First-principles data

4H-silicon carbide, native carbon interstitial neighboring boron substituting for silicon, 4H polytype, charge 0, spin 1/2, on the hexagonal site of Si, about Cs symmetry, nucleus: Si with 4 C at 1.86 to 1.89 Å, 2.65 Å from the atom with the most spin, mean of 2 alike; DD-PBE0 on HSE06 geometries (remark: the isotropic part lacks core polarization); isotropic hyperfine constant a(²⁹Si): -72.2 MHz; axial spin-dipolar term b of the ²⁹Si A-tensor (A∥ = a_iso + 2b): -3.35 MHz
diamond cubic silicon (Fd3̄m), interstitial osmium, charge 0, spin 1, about Td symmetry, nucleus: Si with 4 Si at 2.35 to 2.36 Å, 8.17 Å from the atom with the most spin, mean of 12 alike; PBEsol on HSE06 geometries (remark: the isotropic part lacks core polarization); isotropic hyperfine constant a(²⁹Si): -2.38 MHz; axial spin-dipolar term b of the ²⁹Si A-tensor (A∥ = a_iso + 2b): -0.23 MHz